Computed values

With LAK on r²SCAN geometries, we obtain for an In atom (bonded to 5 O; 3.12 Å from the defect) at interstitial H (charge -1; as a hydroxyl; nearest metals Ga at 2.5 Å, In at 2.6 Å, Zn at 2.8 Å, In at 3.0 Å and In at 3.1 Å) in low-density a-InGaZnO4 (ρ = 5.24 g/cm³) (remark: such values missed their lab check, which had only other elements; a learned potential made the glass; metals trap two of the electrons, and in HSE06 such forms are almost never as stable as charge +1) a quadrupole coupling constant C_Q of ¹¹⁵In of -109 MHz.
With r²SCAN, we obtain for an In atom (bonded to 6 O at 2.09 to 2.31 Å) in amorphous InGaZnO_x (In/Ga/Zn molar ratio 3/1/2) (defect-free, quenched sample 1) (remark: such values missed their lab check, which had only other elements; a learned potential made the glass) a quadrupole coupling constant C_Q of ¹¹⁵In of 209 MHz and an electric field gradient asymmetry parameter of 0.72.
Calculations on an In atom (bonded to 5 O; 3.33 Å from the defect) at interstitial H (charge -1; as H on metal; nearest metals In at 1.9 Å, In at 2.0 Å, Ga at 3.2 Å, Ga at 3.3 Å and In at 3.3 Å) in amorphous InGaZnO_x (In/Ga/Zn molar ratio 2/1/1) with HSE06 on r²SCAN geometries (remark: such values missed their lab check, which had only other elements; a learned potential made the glass; usually not the lowest form at this charge) yield a quadrupole coupling constant C_Q of ¹¹⁵In of -76 MHz.
Calculations on an In atom (bonded to 5 O; 3.52 Å from the defect) at an O vacancy (charge +2; the missing O was bonded to 3 In and 1 Zn; nearest metals In at 2.5 Å, In at 2.5 Å, In at 2.6 Å, Zn at 2.7 Å and In at 3.3 Å) in amorphous InGaZnO_x (In/Ga/Zn molar ratio 10/1/1) with r²SCAN (remark: such values missed their lab check, which had only other elements; a learned potential made the glass) yield a quadrupole coupling constant C_Q of ¹¹⁵In of -128 MHz and an electric field gradient asymmetry parameter of 0.61.
With HSE06 on r²SCAN geometries, we obtain for an In atom (bonded to 6 O at 2.09 to 2.43 Å) in amorphous oxide of In and Ga in the atomic ratio 1:1 (defect-free, quenched sample 4) (remark: such values missed their lab check, which had only other elements; a learned potential made the glass) a quadrupole coupling constant C_Q of ¹¹⁵In of -170 MHz.
With LAK on r²SCAN geometries, we obtain for an In atom (bonded to 5 O; to 6 O without the defect; 2.58 Å from the defect) at interstitial H (charge +1; as a hydroxyl; nearest metals Ga at 2.3 Å, Zn at 2.5 Å, In at 2.6 Å, In at 2.9 Å and Ga at 2.9 Å) in amorphous InGaZnO_x (In/Ga/Zn molar ratio 1/3/6) (remark: such values missed their lab check, which had only other elements; a learned potential made the glass) a quadrupole coupling constant C_Q of ¹¹⁵In of 199 MHz.
With r²SCAN, we obtain for an In atom (bonded to 5 O at 2.11 to 2.21 Å) in amorphous InGaZnO_x (In/Ga/Zn molar ratio 2/1/3) (defect-free, quenched sample 2) (remark: such values missed their lab check, which had only other elements; a learned potential made the glass) a quadrupole coupling constant C_Q of ¹¹⁵In of -113 MHz and an electric field gradient asymmetry parameter of 0.83.
Calculations on an In atom (bonded to 5 O at 2.01 to 2.38 Å) in amorphous In2O3 (a-In2O3) (defect-free, quenched sample 4) with LAK on r²SCAN geometries (remark: such values missed their lab check, which had only other elements; a learned potential made the glass) yield a quadrupole coupling constant C_Q of ¹¹⁵In of -257 MHz.
With r²SCAN, we obtain for an In atom (bonded to 6 O; 2.51 Å from the defect) at interstitial H (charge +1; as a hydroxyl; nearest metals Zn at 2.4 Å, Zn at 2.5 Å, In at 2.5 Å, Zn at 2.5 Å and Ga at 2.6 Å) in amorphous In-Ga-Zn oxide (In:Ga:Zn = 5:1:6) (remark: such values missed their lab check, which had only other elements; a learned potential made the glass) a quadrupole coupling constant C_Q of ¹¹⁵In of -230 MHz and an electric field gradient asymmetry parameter of 0.41.
Calculations on an In atom (bonded to 6 O; 3.74 Å from the defect) at interstitial H (charge -1; as a hydroxyl; nearest metals Ga at 2.4 Å, Zn at 2.4 Å, Zn at 2.6 Å, Zn at 2.7 Å and Zn at 2.9 Å) in amorphous InGaZnO_x (In/Ga/Zn molar ratio 2/1/2) with r²SCAN (remark: such values missed their lab check, which had only other elements; a learned potential made the glass; metals trap two of the electrons, and in HSE06 such forms are almost never as stable as charge +1; includes a lasting rearrangement of the glass) yield a quadrupole coupling constant C_Q of ¹¹⁵In of 239 MHz and an electric field gradient asymmetry parameter of 0.59.
With LAK on r²SCAN geometries, we obtain for an In atom (bonded to 6 O at 2.07 to 2.35 Å) in amorphous oxide of In and Ga in the atomic ratio 3:1 (defect-free, quenched sample 1) (remark: such values missed their lab check, which had only other elements; a learned potential made the glass) a quadrupole coupling constant C_Q of ¹¹⁵In of 233 MHz.
With LAK on r²SCAN geometries, we obtain for an In atom (bonded to 5 O; to 6 O without the defect; 2.61 Å from the defect) at an O vacancy (charge 0; the missing O was bonded to 4 In; nearest metals In at 1.6 Å, In at 2.0 Å, In at 2.2 Å, In at 2.6 Å and Ga at 3.7 Å) in amorphous In-Ga-Zn oxide (In:Ga:Zn = 4:1:1) (remark: such values missed their lab check, which had only other elements; a learned potential made the glass; it may ionize in a larger cell) a quadrupole coupling constant C_Q of ¹¹⁵In of -137 MHz.
With LAK on r²SCAN geometries, we obtain for an In atom (bonded to 6 O; 3.76 Å from the defect) at interstitial H (charge -1; as a hydroxyl; nearest metals In at 2.6 Å, In at 2.7 Å, In at 3.0 Å, Zn at 3.0 Å and In at 3.2 Å) in amorphous In-Ga-Zn oxide (In:Ga:Zn = 4:2:3) (remark: such values missed their lab check, which had only other elements; a learned potential made the glass; metals trap two of the electrons, and in HSE06 such forms are almost never as stable as charge +1) a quadrupole coupling constant C_Q of ¹¹⁵In of -207 MHz.
Calculations on an In atom (neighbours O at 2.04, 2.08, 2.19, 2.19 and 2.24 Å; nearest metal Zn at 3.03 Å; 2.77 Å from the defect) at interstitial H (charge +1; as a hydroxyl; nearest metals Zn at 2.5 Å, In at 2.5 Å, In at 2.7 Å, In at 2.7 Å and In at 2.8 Å) in amorphous oxide of In and Zn in the atomic ratio 1:2 with LAK on r²SCAN geometries (remark: such values missed their lab check, which had only other elements; a learned potential made the glass) yield a quadrupole coupling constant C_Q of ¹¹⁵In of -274 MHz and an electric field gradient asymmetry parameter of 0.73.